Simulation summary

When neutral oxygen at an interstitial site in Ba₄SrB₃N₆ (Im3̄m) (28 atoms/cell) is calculated with PBEsol, the DOS within ~0.4 eV of E_F is 0.000 states/eV per atom.
We ran PBEsol+DMFT on a substitutional niobium impurity at the manganese site in MnCl₂Br₂ (P1̄) (1 out of 6) and found that its largest screened d-shell local moment in the paramagnetic phase is 4.165 Bohr magnetons and its max. instantaneous d moment is 4.259 Bohr magnetons.
When Hf₃Pd₃BiSb₂ (P6̄2m) is calculated with r²SCAN, the mass per unit volume is 12.05 g/cm^3, the nearest-neighbor distance averaged over all atoms is 2.742 angstrom, the length of lattice vector a is 7.090 angstrom, the c lattice constant is 4.137 angstrom, the mean bond length at the Sb site for 9-fold coordination is 2.849 angstrom and the mean bond length at the Bi site for 9-fold coordination is 2.870 angstrom.
We ran r²SCAN on Y6MgZn3Ga2 (Cm) and found that its DOS within ~0.4 eV of E_F is 0.656 states/eV per atom, its Voigt–Reuss–Hill shear modulus is 37.62 GPa, its E_Hill is 94.20 GPa, its mixing energy relative to Y₃Zn₂Ga and Y₃Mg₂Ga in the P3̄m1 structure is -5.487 meV atom⁻¹, its Hill-averaged Poisson ratio is 0.252 and its longitudinal sound velocity v_l (polycrystalline) is 4.625 km s⁻¹.
We ran HSEsol on Rh₃CoAl₄ (P4/mmm) and found that its DOS within ~0.4 eV of E_F is 0.183 states/eV per atom, its near-E_F spin polarization is 36.36 % and its largest local magnetic moment (spin contribution) is 1.201 Bohr magnetons.
We ran rVV10 on GeSbF₅ (P1) and found that its length of lattice vector a is 5.777 angstrom, its lattice constant b is 6.241 angstrom and its c lattice constant is 7.166 angstrom.
We ran HSE06 on a substitutional hydrogen impurity at the oxygen site in geikielite (magnesium titanate) (R3̄) (1 out of 24) and found that its length of lattice vector a is 5.054 angstrom, its c lattice constant is 13.87 angstrom, its average bond length at the dopant site (4 nearest neighbors) is 2.111 angstrom and its per-atom volume change ΔV/V_0 is 0.381 %.
We ran PBEsol on La₃Pd₃Ge (Imm2) (remark: without LO-TO splitting) and found that its ω_max(Γ) is 228 1/cm.